{"compound": "CH₃CHCH₃(a) → CH₃CCH₃(a) + H(a) on the Si-terminated (111) face of TiSi₂, Strukturbericht C54", "method": "rev-vdW-DF2", "remark": "not checked against measurements", "reaction energy E_rxn, non-interacting separate adsorbates [eV]": 0.61}
{"compound": "the reaction Me-amd* + CH3CH2OH* → HMe-amd* + CH3CH2O* on Rh(111)", "system": "HMe-amd: N,N'-dimethylacetamidine, Me-amd: N,N'-dimethylacetamidinate", "method": "r2SCAN+rVV10//rev-vdW-DF2", "remark": "not checked against measurements; the slab's lower magnetic state isn't used", "reaction energy E_rxn, non-interacting separate adsorbates [eV]": -0.27}
{"compound": "methyl-functionalized amorphous SiO₂ (model of SiOCH) with 2.8 Si-CH₃/nm² and 1.4 OH/nm²", "system": "reaction [C2H3O2]* + Ru(dmbd)(CO)3 → [C2H3O2]Ru(dmbd)(CO)2* + CO (Ru(dmbd)(CO)3 = tricarbonyl(2,3-dimethylbutadiene)ruthenium) at a full inhibitor layer of acetic acid (bound by AcOH + OH* → C2H3O2* + H2O; 0.7 per nm²), 1.45 nm² supercell", "method": "rev-vdW-DF2//r2SCAN+rVV10", "remark": "not checked against measurements; one patch of a glass that a learned potential made; the slab may have a lower form", "final-state energy with products adsorbed, relative to reactants at infinite separation [eV]": 1.19, "ΔE, separated reactants → separated products [eV]": 1.11}
{"compound": "SiCl₂F* → SiCl₂* + F* step on the Si-terminated RhSi(011) slab (MnP prototype, axes b < a < c)", "method": "optB88-vdW//rev-vdW-DF2", "remark": "not checked against measurements", "reaction energy E_rxn, non-interacting separate adsorbates [eV]": -0.48}
{"compound": "the reaction Ru(CH3NC(CH3)NCH2)* → Ru* + CH3NC(CH3)NCH2* on Ru(0001)", "method": "rev-vdW-DF2", "remark": "this method puts whole depositions too far uphill", "reaction energy E_rxn, non-interacting separate adsorbates [eV]": -0.22}
{"compound": "TiN(100) (clean surface)", "system": "reaction Mo(C6H6)2 → C12H11Mo* + H* (by C-H scission, with the H going to the surface's N), 1.16 nm² supercell", "method": "optB88-vdW//r2SCAN+rVV10", "remark": "not checked against measurements; a structure isn't fully relaxed", "final-state energy with products adsorbed, relative to reactants at infinite separation [eV]": 0.02}
{"compound": "clean (2×2)-reconstructed AlN(0001) with aluminum adatoms", "system": "reaction GeH4(g) → GeH3* + H* (dissociative adsorption; GeH3 goes to the Al rest atom and H to the Al adatom) at an adatom and the nearest rest atom (bare Al and bare Al), 1.00 nm² surface cell", "method": "RPBE//r2SCAN+rVV10", "remark": "not checked against measurements; one fragment hasn't reached its own site; other bonds change too; the product isn't quite the equation's", "energy of the product relative to the separated reactants [eV]": -1.07}
{"compound": "clean Co(0001) surface", "system": "reaction C4H9S* → C4H9* + S* at a full inhibitor layer of butanethiol (bound by BuSH → C4H9S* + ½ H2; 6.1 per nm²), 1.47 nm² supercell", "method": "r2SCAN+rVV10", "remark": "this method missed its lab check on layers' densities and losses; other bonds change too; the products may lie far above their lowest places", "reaction energy to the adsorbed products [eV]": 0.88}
{"compound": "CH₃CH₂C* dissociation to CH₃CHC* + H* at the (111) surface of iridium", "method": "RPBE//rev-vdW-DF2", "remark": "not checked against measurements", "reaction energy E_rxn, non-interacting separate adsorbates [eV]": 0.26}
{"compound": "OH-terminated amorphous Al₂O₃ (7.2 OH nm⁻²)", "system": "reaction [C3H7O]* + MoO2Cl2 → Cl* + [C3H7O]MoO2Cl at a full inhibitor layer of isopropanol (bound by iPrOH + OH* → C3H7O* + H2O; 3.6 per nm²), 1.11 nm² supercell", "method": "ωB97M-V//r2SCAN+rVV10", "remark": "not checked against measurements; one patch of a glass that a learned potential made; the slab has a lower form", "ΔE, separated reactants → separated products [eV]": 0.24}
{"compound": "BSG (Si₃₀B₈O₇₂, B:Si = 4:15)", "system": "reaction B-O + NH3 → B-NH2 + H-O of one molecule with one B-O bond, minimum over the sampled bonds of this type", "method": "PBE0-D3(BJ) on r2SCAN+rVV10 geometries", "remark": "the same calculation in r2SCAN+rVV10 missed its lab check on reaction energies; the glass is a bond-switching model", "ΔrE relative to the infinitely separated molecule and glass, negative if exoergic [eV]": -0.66}
{"compound": "the reaction CH2CHCH2* → CH2CHCH* + H* on Co/Si-terminated CoSi(100)", "method": "rev-vdW-DF2", "remark": "not checked against measurements", "reaction energy E_rxn, non-interacting separate adsorbates [eV]": 0.49}
{"compound": "amorphous hydrogenated silicon carbonitride (a-SiCN:H) containing 21 at.% hydrogen (Si₄₆N₃₂C₂₆H₂₈ model)", "system": "reaction Si-N + HF → Si-F + H-N of one molecule with one Si-N bond, one representative scissile bond of 1.79 Å making angles of 116° and 120° at N, first shells: 3 N and 1 C around the attacked Si, 3 Si around the leaving N", "method": "PBE0-D3(BJ) on r2SCAN+rVV10 geometries", "remark": "the same calculation in r2SCAN+rVV10 missed its lab check on reaction energies; the glass is a bond-switching model; this glass's gap and easiest reactions may be those of defects; the attacked bond doesn't fully break", "ΔrE relative to the infinitely separated molecule and glass, negative if exoergic [eV]": -0.19}
{"compound": "clean a-HfO₂", "system": "ligand transfer O* + SiF4 → O-SiF3* + F*, which hands F to a top Hf atom (originally bonded to 5 O), 1.19 nm² surface cell", "method": "RPBE//r2SCAN+rVV10", "remark": "not checked against measurements; one patch of a glass that a learned potential made", "E(product) − E(separated reactants) [eV]": -1.40, "reaction energy from the separated reactants to the product, at the best site found [eV]": -1.55}
{"compound": "otherwise H-passivated Si(001)-2×1 surface with rebonded SB steps", "system": "reaction SiCl2(g) → SiCl2* (addition to dangling bonds; the Si atom bridges the two sites) at the two atoms of the upper terrace's last dimer (bare Si and bare Si), 4.73 nm² surface cell", "method": "HSE06-D3(BJ)//r2SCAN+rVV10", "remark": "not checked against measurements", "energy of the product relative to the separated reactants [eV]": -2.85}
{"compound": "Pt(111) with 8.4 F/nm² on the terrace", "system": "etch step *PtF4 + *F → PtF5(g) (the Pt is an adatom, and takes F from the terrace), 1.07 nm² surface cell", "method": "rev-vdW-DF2//r2SCAN+rVV10", "remark": "not checked against measurements; its electronic state is in doubt", "reaction energy excluding product desorption [eV]": 0.18, "ΔE_reaction (product adsorbed, most stable form found) [eV]": 0.12}